Calculated properties

crystal  symmetry  system  theory  remark  surface formation energy [J m⁻²]  measured
CSi3  P3m1  (11-20) surface, 10.1 Å film  GGA-PBE  doubtful: it includes the strain energy of another functional's geometry  0.46  -
hcp Pd  P63/mmc  (0001) surface, 18.5 Å film  GGA-PBEsol  doubtful: it includes the strain energy of another functional's geometry  1.62  Pd (fcc, Fm-3m): mean surface energy = 2.1 J/m²
2H-aluminum nitride  -  (11-20) face, thickness t = 4.7 Å  DFT-LDA  doubtful: it includes the strain energy of another functional's geometry  2.62  -
matlockite PbFCl  P4/nmm  (100) face, thickness t = 10.0 Å  DFT-LDA  -  0.48  -
CdPbSe2  Pmn2_1  (100) face, thickness t = 8.1 Å  r²SCAN  doubtful: it includes the strain energy of another functional's geometry  0.28  -
orthorhombic lanthanum gallate  Pnma  (100) face, thickness t = 5.5 Å  GGA-PBE  doubtful: it includes the strain energy of another functional's geometry  0.87  -
MoNaO2  R-3m  (11-20) face, thickness t = 4.2 Å  r²SCAN  -  1.42  -
calcium nitride hydride  P-3m1  (10-10) face, thickness t = 15.0 Å  r²SCAN+D3(BJ)  doubtful: it includes the strain energy of another functional's geometry  1.06  -
bismuth oxyselenide  I4/mmm  (101) face, thickness t = 11.1 Å  optB88-vdW  doubtful: it includes the strain energy of another functional's geometry  0.68  -
NiNbSi  P4_2/mmc  (101) face, thickness t = 13.2 Å  DFT-LDA  doubtful: it includes the strain energy of another functional's geometry  1.81  -
AgBaAs  P6_3/mmc  (11-20) face, thickness t = 6.8 Å  GGA-PBEsol  -  0.85  -
rock-salt cesium fluoride  -  (110) face, thickness t = 8.4 Å  GGA-PBE  doubtful: it includes the strain energy of another functional's geometry  0.21  -
ordered In0.8Al0.2As  R3m  (11-20) face, thickness t = 6.5 Å  PET-OMAD-S (machine-learned potential)  -  0.58  -
scheelite lanthanum niobate  -  (001) face, thickness t = 11.5 Å  GGA-PBEsol  -  0.73  -
GeSi2N4  P2_1/m  (100) face, thickness t = 13.5 Å  CHGNet 0.3.0+D3(BJ) (machine-learned potential)  -  1.76  -
columbite titania  -  (100) face, thickness t = 6.8 Å  r²SCAN  -  1.43  TiO2 (rutile, P42/mnm): mean surface energy = 2.2 J/m² (surface enthalpy)
calcium metavanadate  C2/m  (010) face, thickness t = 7.3 Å  GGA-PBE  -  0.40  -
CuLaSb2  P4/nmm  (100) face, thickness t = 8.7 Å  PBE+D3  doubtful: it includes the strain energy of another functional's geometry  1.10  -
B20 NiSi  P213  (001) surface, 6.7 Å film  DFT-LDA  doubtful: it includes the strain energy of another functional's geometry  1.40  -
MnP-type palladium monogermanide  -  (010) face, thickness t = 5.4 Å  GGA-PBE  doubtful: it includes the strain energy of another functional's geometry  1.13  -
ordered CuCl0.5Br0.5  Pmc2_1  (010) face, thickness t = 19.8 Å  GGA-PBEsol  -  -0.09  -
Ga2TaScAs2  F222  (110) face, thickness t = 4.4 Å  SevenNet-0 (machine-learned potential)  -  0.54  -
CsI  Fm-3m  (110) surface, 13.5 Å film  PBE+D3(BJ)  doubtful: it includes the strain energy of another functional's geometry  0.21  -
calcium nitride bromide  R-3m  (11-20) face, thickness t = 3.7 Å  SevenNet-l3i5 (machine-learned potential)  -  0.46  -